Calculated properties

half-Heusler LuPtSb in F-43m | HSE06 hybrid DFT | calculated Eg 0.4 eV
Bi₂ZnTiO₆ (bismuth zinc titanate) in I4mm, #107 | r2SCAN+rVV10 | calculated Eg 2.0 eV
monazite-type LaAsO4 in P21/c | HSE06 hybrid DFT | calculated Eg 6.4 eV
Ba(OH)₂ (barium hydroxide) in Pnma, #62 | HSE06 hybrid DFT | calculated Eg 5.8 eV